Simulation summary

When the (11-20) facet of LiLuTe2 (R-3m) (slab thickness = 14.7 Å) is calculated with HISS+SOC, the calculated minimum direct energy gap is 1.880 eV.

When the (110) facet of CdAs2 (cadmium diarsenide) (Pna2_1) (slab thickness = 9.9 Å) is calculated with HISS, the calculated minimum direct energy gap is 1.832 eV.

We ran DFT-HSE06 on In3GaP3Sb (Amm2) and found that its calculated minimum direct energy gap is 0.847 eV and its hole effective mass (harmonic mean over directions) is 0.149 m_e.

When the (100) facet of Ca2CdSb2 (Pnma) (slab thickness = 10.7 Å) is calculated with DFT-HSE06, the calculated minimum direct energy gap is 1.287 eV.

We ran HSE06@PBE on the (11-20) facet of AlGaN2 (P3m1) (slab thickness = 4.7 Å) and found that its calculated minimum direct energy gap is 2.792 eV.

We ran r²SCAN+D3(BJ) on a two-dimensional (2D) nanosheet of HfTiSnS6 (R3) (1L) (remark: doubtful) and found that its calculated minimum direct energy gap is 1.237 eV.

We ran HSE06+D3 on a sheet of In5Ga3Te2Se6 (Cm) (1 layer) and found that its calculated minimum direct energy gap is 2.401 eV.

We ran r²SCAN+D3(BJ) on the (001) facet of Ag2S (silver sulfide) (P2_12_12_1) (slab thickness = 10.6 Å) and found that its calculated minimum direct energy gap is 0.505 eV. In the lab, bulk Ag2S (P21/c) shows a band gap of 1.1 eV (approximate).